Simulation summary

tetragonal ordered Ta0.5Nb0.5Co3Al2 (space group I4/mmm) (ε_biax = -2.25% in the (001) plane, all other strains zero) was studied in MACE-MPA-0 (machine-learned potential), where its lowest optical phonon at the zone centre (negative if imaginary) equals 102.8 cm⁻¹.
In2Ga2AsP3 (space group P3m1) was studied in HSE06 hybrid DFT, where its lowest optical phonon at the zone centre (negative if imaginary) equals 45.23 cm⁻¹.
Within SevenNet-0 (machine-learned potential), rhombohedral Au1 Cl1 I1 Na1 (space group R3m) is found to have a lowest optical phonon at the zone centre (negative if imaginary) of 43.06 cm⁻¹.
MgPt2Ga (space group P4/mmm) was studied in DFT (PBEsol), where its lowest optical phonon at the zone centre (negative if imaginary) equals 79.10 cm⁻¹.
Within DFT (PBEsol), cubic Pd1 Sn1 Ti6 (space group Pm-3) is found to have a lowest optical phonon at the zone centre (negative if imaginary) of 120.1 cm⁻¹, an electron-phonon coupling constant λ of 0.533 and an electrons' mean free path at 300 K of 2.020 nm.
monoclinic Cl1 Cs5 F4 (space group C2/m) was studied in DFT (PBEsol), where its lowest optical phonon at the zone centre (negative if imaginary) equals 31.57 cm⁻¹.
Within DFT (PBEsol), AgCu2SbTe4 (space group I-42m) (-0.75% biaxial strain in the (110) plane) is found to have a lowest optical phonon at the zone centre (negative if imaginary) of 37.04 cm⁻¹.
Within PET-OMAD-S (machine-learned potential), NbTiMo4 (space group Cmm2) is found to have a lowest optical phonon at the zone centre (negative if imaginary) of 66.17 cm⁻¹.